DFT results

At the PBE level, HfZrGe$_2$Se$_8$ (space group C222) (pressure: 1 GPa) (remark: doubtful: it relaxed to a cell whose proportions differ from the given one's by over 8%) shows a density of states within about 0.4 eV of the Fermi level of 0.631 states/eV per atom. At the LAK level, Pb$_2$SnNb$_3$O$_9$ (space group P$\bar{3}$m1) shows a density of states within about 0.4 eV of the Fermi level of 0.357 states/eV per atom. At the GFN1-xTB (tight binding) level, Pt$_2$SSe$_3$ (space group C2/m) shows a density of states within about 0.4 eV of the Fermi level of 0.235 states/eV per atom and an energy relative to the Pm order of 48.50 meV/atom. According to LAK, PdAu (space group R$\bar{3}$m) (remark: doubtful) has a density of states within about 0.4 eV of the Fermi level of 0.556 states/eV per atom. At the PBEsol level, Cs3Cu8Se6 (space group C2/m) (-0.5% biaxial strain in the (001) plane) (remark: doubtful) shows a density of states within about 0.4 eV of the Fermi level of 0.234 states/eV per atom. At the r2SCAN level, Ti3C2Ge (space group P63/mmc) shows a density of states within about 0.4 eV of the Fermi level of 0.304 states/eV per atom. According to PBEsol, Pb$_3$CdSn$_2$Te$_6$ (space group Cmmm) (remark: doubtful) has a density of states within about 0.4 eV of the Fermi level of 0.119 states/eV per atom. At the RPBE level, Ag$_3$CuAl$_8$ (space group C222) (remark: doubtful) shows a density of states within about 0.4 eV of the Fermi level of 0.306 states/eV per atom.